Calculated properties

With DFT (r2SCAN), we obtain for CrAg₇ [#139] (remark: not the ground state) a net spin moment of 0.00 μ_B/atom.

Calculations on SnB₂Te₄ [#97] with AM05 yield a computed bandgap of 0.72 eV.

With HISS, we obtain for Ta₇NbAu₄ [#107] a volume per atom of 17.6 Å³/atom.

Calculations on Cd4Pd2GaAl [P-6m2] (+1.2% biaxial strain in the (0001) plane) with hybrid DFT (HSE06) yield a computed bandgap of 0.00 eV.

With hybrid DFT (HSE06), we obtain for CuInSn₂O₆ [#146] (remark: doubtful: it includes the strain energy of another functional's geometry) a ΔE_f of -1.43 eV atom⁻¹.

Calculations on NaLuTe₂ [#166] with vdW-DF-C09 yield a single-crystal elastic constant C33 of 41.31 GPa, a single-crystal elastic constant C44 of 18.18 GPa, a ν_H of 0.235, a longitudinal wave speed c_L in a polycrystal of 3.040 km/s, an isotropic aggregate V_S of 1.790 km/s and a Θ_D (elastic) of 190.8 K.

With DFT (r2SCAN), we obtain for Ir₅Pt₃Ni₂ [#8] (Cm chemical order, 52% hetero-pairs) a net spin moment of 0.18 μ_B/atom.

With DFT (PBEsol), we obtain for U₃RuRh₂Sn₃ [#174] ((0001) biaxial strain, ε_∥ = +1.5%, ε_⊥ = 0) a net spin moment of 0.62 μ_B/atom.